First-principles data

Task: estimate the r2SCAN meta-GGA result for V10Si3O16 (R-3m).
Answer: formation energy from the elements -2.50 eV per atom

Task: estimate the r2SCAN+U result for AuGe$_7$V$_{16}$O$_{48}$ (P1).
Answer: formation energy from the elements -2.16 eV per atom

Q: What does r2SCAN+rVV10 give for Zn$_2$SbN$_3$ (Cc)?
A: The formation energy from the elements is -0.02 eV per atom.

Task: estimate the r2SCAN meta-GGA result for NaSr4GdYAl(BO3)6 (P1).
Answer: formation energy from the elements -3.09 eV per atom

Q: What does r2SCAN meta-GGA give for Ti$_2$AgGa$_4$Al (P4/mmm)?
A: The formation energy from the elements is -0.34 eV per atom.

Q: What does r2SCAN meta-GGA give for Ti8N8Te (Cmmm) (no spin)?
A: The formation energy from the elements is -1.73 eV per atom.

Q: What does r2SCAN0 give for Ca$_{15}$CuO$_{16}$ (C2/m)?
A: The formation energy from the elements is -3.04 eV per atom.

Q: What does r2SCAN meta-GGA give for Cd$_{15}$Zn$_{16}$HfSiTe$_{31}$ (Cm)?
A: The formation energy from the elements is -0.51 eV per atom.

Task: estimate the r2SCAN meta-GGA result for Ge7As6 (C2/m).
Answer: formation energy from the elements -0.03 eV per atom

Q: What does r2SCAN meta-GGA give for Ti3Pd2AuBN2 (P3m1)?
A: The formation energy from the elements is -1.12 eV per atom.

Task: estimate the r2SCAN meta-GGA result for Ti$_4$AgGa$_7$Al$_4$ (Immm).
Answer: formation energy from the elements -0.39 eV per atom

Q: What does r2SCAN meta-GGA give for Mn$_2$AlSi (I4/mmm)?
A: The formation energy from the elements is -0.31 eV per atom.